First-principles data

| Compound | Symmetry | Theory | Remark | Total magnetic moment per atom [μ_B/atom] |
|---|---|---|---|---|
| CsAl(CN2)2 | #122 | DFT (r2SCAN) | - | 0.00 |
| barium tungsten oxide Ba2WO5 | #62 | DFT (r2SCAN) | - | 0.00 |
| hafnium cobalt copper antimonide Hf3Co2Cu2Sb4 | #115 | DFT (r2SCAN) | - | 0.00 |
| strontium cadmium tin oxide SrCdSn2O6 | #2 | hybrid DFT (HSE06) | - | 0.00 |
| Zn2AsI | Pna21 | DFT (r2SCAN) | - | 0.00 |
| Be6SiO8 | #111 | DFT (r2SCAN) | - | 0.00 |
| ScC6As | #186 | DFT (r2SCAN) | - | 0.00 |
| barium carbide BaC2 | #12 | r²SCAN+rVV10 | - | 0.00 |
| Ca4LaO5 | I4/m | DFT (r2SCAN) | - | 0.00 |
| molybdenum iridium boride Mo2Ir3B5 | #44 | DFT (r2SCAN) | - | 0.00 |
| TlLaTeSe | F-43m | r²SCAN+rVV10 | - | 0.00 |
| magnesium oxide Mg4O | #166 | DFT (r2SCAN) | - | 0.00 |
| Cs4NiVO6 | P-1 | r²SCAN+U | the magnetic order is undecided | 0.08 |
| PdSi2O5 | #62 | hybrid DFT (HSE06) | - | 0.00 |
| sodium gold oxide Na4Au2O | #139 | DFT (r2SCAN) | - | 0.00 |
| SrZn(CN2)2 | #68 | r²SCANh | - | 0.00 |